Calculated properties

DFT-r2SCAN gives an In atom (bonded to 5 O and 1 H; to 6 O without the defect; 2.13 Å from the defect) at an O vacancy holding one H (charge +1; as H on metal; the missing O was bonded to 2 In, 1 Ga and 1 Zn; nearest metals Ga at 1.7 Å, In at 2.4 Å, Zn at 2.6 Å, In at 2.8 Å and Zn at 3.2 Å) in amorphous InGaZnO4 (remark: not checked against measurements; a learned potential made the glass; without the cell's charged background, about 0.2 eV higher per unit of positive charge; with the core hole its sign may differ) an initial-state In 1s core-level binding energy shift relative to the In average in the defect-free film of 0.17 eV and a defect-induced initial-state shift in the In 1s binding energy of the same atom of 0.32 eV.

DFT-r2SCAN gives an In atom (bonded to 6 O; 3.99 Å from the defect) at an O vacancy holding one H (charge +1; as H on metal; the missing O was bonded to 2 In and 1 Ga; nearest metals In at 2.0 Å, In at 2.2 Å, Ga at 2.9 Å, In at 3.3 Å and In at 3.9 Å) in a-InGaZnO (In:Ga:Zn = 4:1:1) (remark: not checked against measurements; a learned potential made the glass; includes a lasting rearrangement of the glass; without the cell's charged background, about 0.2 eV higher per unit of positive charge; with the core hole its sign may differ) an initial-state In 1s core-level binding energy shift relative to the In average in the defect-free film of 0.18 eV and a defect-induced initial-state shift in the In 1s binding energy of the same atom of 0.38 eV.

DFT-r2SCAN gives an In atom (bonded to 6 O; 3.86 Å from the defect) at an O vacancy holding one H (charge +1; as H on metal; the missing O was bonded to 2 In and 2 Zn; nearest metals Zn at 1.8 Å, Zn at 2.3 Å, In at 2.5 Å, In at 2.6 Å and Zn at 2.8 Å) in amorphous In-Zn-O with In:Zn = 1:3 (remark: not checked against measurements; a learned potential made the glass; without the cell's charged background, about 0.2 eV higher per unit of positive charge; with the core hole its sign may differ) an initial-state In 1s core-level binding energy shift relative to the In average in the defect-free film of -0.26 eV and a defect-induced initial-state shift in the In 1s binding energy of the same atom of -0.01 eV.

DFT-r2SCAN predicts that an In atom (bonded to 5 O; to 6 O without the defect; 2.63 Å from the defect) at an O vacancy (charge +2; the missing O was bonded to 3 In; nearest metals In at 2.6 Å, In at 2.6 Å, In at 2.7 Å, In at 3.1 Å and In at 3.5 Å) in a-InGaZnO (In:Ga:Zn = 3:1:1) (remark: not checked against measurements; a learned potential made the glass; without the cell's charged background, about 0.2 eV higher per unit of positive charge; with the core hole its sign may differ) has an initial-state In 1s core-level binding energy shift relative to the In average in the defect-free film of 0.34 eV and a defect-induced initial-state shift in the In 1s binding energy of the same atom of 0.30 eV.

DFT-r2SCAN gives an In atom (bonded to 5 O; 3.76 Å from the defect) at an O vacancy holding two H (charge +2; as one H on metal and a hydroxyl; the missing O was bonded to 4 In; nearest metals In at 2.1 Å, In at 2.5 Å, In at 2.8 Å, In at 2.9 Å and In at 3.5 Å) in amorphous In2O3 (remark: not checked against measurements; a learned potential made the glass; without the cell's charged background, about 0.2 eV higher per unit of positive charge; with the core hole its sign may differ) an initial-state In 1s core-level binding energy shift relative to the In average in the defect-free film of -0.06 eV and a defect-induced initial-state shift in the In 1s binding energy of the same atom of 0.03 eV.

DFT-r2SCAN predicts that an In atom (bonded to 6 O; 3.97 Å from the defect) at interstitial H (charge -1; as H on metal; nearest metals Zn at 1.6 Å, In at 2.0 Å, In at 2.4 Å, Zn at 2.8 Å and Ga at 3.7 Å) in a-InGaZnO (In:Ga:Zn = 2:1:1) (remark: not checked against measurements; a learned potential made the glass; usually not the lowest form at this charge; includes a lasting rearrangement of the glass; without the cell's charged background, about 0.2 eV higher per unit of positive charge; with the core hole its sign may differ) has an initial-state In 1s core-level binding energy shift relative to the In average in the defect-free film of -0.21 eV and a defect-induced initial-state shift in the In 1s binding energy of the same atom of -0.03 eV.

DFT-r2SCAN gives an In atom (bonded to 6 O; 2.34 Å from the defect) at interstitial H (charge -1; as a hydroxyl; nearest metals In at 2.3 Å, Zn at 2.5 Å, In at 2.6 Å, Zn at 2.8 Å and In at 2.9 Å) in a-InGaZnO (In:Ga:Zn = 4:2:3) (remark: not checked against measurements; a learned potential made the glass; metals trap two of the electrons, and in HSE06 such forms are almost never as stable as charge +1; includes a lasting rearrangement of the glass; without the cell's charged background, about 0.2 eV higher per unit of positive charge; with the core hole its sign may differ) an initial-state In 1s core-level binding energy shift relative to the In average in the defect-free film of -0.32 eV and a defect-induced initial-state shift in the In 1s binding energy of the same atom of -0.04 eV.

DFT-r2SCAN gives an In atom (bonded to 6 O; 3.80 Å from the defect) at an O vacancy (charge +2; the missing O was bonded to 3 In and 1 Zn; nearest metals Zn at 2.1 Å, In at 2.2 Å, In at 2.3 Å, In at 2.3 Å and Ga at 3.4 Å) in a-InGaZnO (In:Ga:Zn = 10:1:1) (remark: not checked against measurements; a learned potential made the glass; without the cell's charged background, about 0.2 eV higher per unit of positive charge; with the core hole its sign may differ) an initial-state In 1s core-level binding energy shift relative to the In average in the defect-free film of 0.13 eV and a defect-induced initial-state shift in the In 1s binding energy of the same atom of 0.09 eV.